Simulation summary

Compound; Case; Theory; Remark; Intensity-weighted band center in the harmonic approximation [cm^-1]; Harmonic frequency ω of the deuterated analog (D for H) [cm^-1]
α-cristobalite SiO2(101) with a single-silanol density of 4.9 nm⁻²; "band of the rock of CH3 bonded to N (the 2nd highest in wavenumber of 3 such; 3 modes per cell) at the reacting site after the step Ge-O-H* + Hf(NMe2)4 → Ge-O-Hf(NMe2)3* + HNMe2 (earlier: GeCl4 binds at O-H and loses Cl as HCl, then H2O replaces the grafted group's Cl with OH, releasing HCl (three times)), 1.6 nm² surface cell"; r2SCAN+rVV10; "such values missed their lab check in r2SCAN+rVV10; the product may have lower forms"; 1152; 926